Calculated properties

orthorhombic Pt$_{2}$Sn [Pnma], neutral tin-site vacancy (V$_{\mathrm{Sn}}$)
functional: r2SCAN meta-GGA
change of the net moment by a vacancy: 0.00 μB

orthorhombic Mg$_{3}$CdO$_{4}$ [Pmn2$_{1}$], neutral oxygen-site vacancy (V$_{\mathrm{O}}$)
functional: HSE06 hybrid DFT
change of the net moment by a vacancy: 0.00 μB